Calculated properties

EAM (force field) gives Ag4Au5Cu (P2/m, No. 10) an elastic Debye temperature of 203.4 K.
LAK predicts that a (1 0 0)-oriented surface of Rb4OBr2 (I4/mmm, No. 139) (8.1 Å thin film) has a calculated smallest direct gap of 0.571 eV.
HSE06 gives a (1 0 0)-oriented surface of Ti4Nb4Zn (I4/mmm, No. 139) (4.7 Å thin film) a work function of 3.6 eV.
PET-OMAD-S (machine-learned potential) gives CdHg5Te6 (P31m, No. 157) a formation energy of -0.2 eV per atom.
PBEsol predicts that the neutral cobalt vacancy in WRuCo2 (P4/mmm, No. 123) (32-atom cell, μ_i = μ_i(pure element)) has a formation energy of 2.6 eV.
mBEEF gives the neutral lithium vacancy in LiCNS (Pnma, No. 62) (32-atom cell, μ_i = μ_i(pure element)) (remark: doubtful: it includes the strain energy of another functional's geometry) a formation energy of 3.9 eV.
r²SCAN predicts that the neutral ytterbium vacancy in rock salt YbP (Yb-rich case, periodic cell with 32 atoms) (remark: doubtful) has a formation energy of 6.5 eV.
PBEsol+SOC gives silver-site magnesium (4-fold site) in Ba2Ag3GaAl4 (P-4m2, No. 115) (16.7% Mg substitution) a density of states within about 0.4 eV of the Fermi level of 0.567 states/eV per atom.
SevenNet-l3i5 (machine-learned potential) gives a (1 0 1)-oriented surface of Zr4PdAg (P4/mmm, No. 123) (12.6 Å thin film) a surface energy of 1.5 J/m².
HSE12s predicts that the neutral silicon vacancy (site 2 of 2) in W2TiSi2C5 (R3m, No. 160) (calculated in a cell of 40 atoms) has a density of states within about 0.4 eV of the Fermi level of 0.248 states/eV per atom.
PBEsol gives Zr2Ti4VN7 (Imm2, No. 44) a formation energy of -1.8 eV per atom.
SOGGA11-X gives arsenic-site silicon (site 1 of 2) in Cd2Ge2PAs3 (C2, No. 5) (site fraction 1/12) a net spin moment of the cell of 0.999 μB and a largest spin moment on one atom of 0.191 μB.